DFT results

| formula | symmetry | method | result |
|---|---|---|---|
| ZnMg$_{2}$N$_{2}$ | I4/mmm | r²SCAN shifted to the HSE06 gap | index of refraction at 589 nm for light polarized perpendicular to the c-axis 2.55; index of refraction along c at a wavelength of 589 nm 2.92 |
| Cr$_{2}$YCsO$_{8}$ | P$\bar{3}$m1 | r²SCAN shifted to the HSE06 gap | index of refraction at 589 nm for light polarized perpendicular to the c-axis 1.92; index of refraction along c at a wavelength of 589 nm 1.94 |
| C$_{6}$H$_{12}$ClNO$_{2}$ | P2$_{1}$ | r²SCAN+rVV10 shifted to the HSE06 gap | n (E ∥ b, λ = 589 nm) 1.58; n (λ = 589 nm, E at 25° to a) 1.62; refractive index at 589 nm at 33° to the c axis 1.64 |
| PbK$_{2}$Cl$_{4}$F$_{2}$ | C2/m | r²SCAN+rVV10 shifted to the HSE06 gap | refractive index n for 589 nm light polarised nearly normal to the b–c plane 1.66; refractive index at 589 nm at 8° to the c axis 1.83; n (E ∥ b, λ = 589 nm) 1.84 |
| UBi$_{2}$Na$_{2}$S$_{6}$ | C2/m | r²SCAN+rVV10 shifted to the HSE06 gap | RI (λ = 589 nm, ⊥ ab plane) 2.40; n (E ∥ b, λ = 589 nm) 2.69; refractive index along the a axis at 589 nm 2.75 |
| Ca2HfO4 | Pbca | r²SCAN shifted to the HSE06 gap | refractive index along the a axis at 589 nm 1.91; n (E ∥ b, λ = 589 nm) 1.90; index of refraction along c at a wavelength of 589 nm 1.92 |
| PbBa$_{4}$O$_{5}$ | I4 | r²SCAN shifted to the HSE06 gap | index of refraction at 589 nm for light polarized perpendicular to the c-axis 2.18; index of refraction along c at a wavelength of 589 nm 2.13 |
| AlPbCl$_{5}$ | C2/c | r²SCAN+rVV10 shifted to the HSE06 gap | refractive index n for 589 nm light polarised nearly normal to the b–c plane 1.78; n (E ∥ b, λ = 589 nm) 1.79; refractive index at 589 nm at 5° to the c axis 1.92 |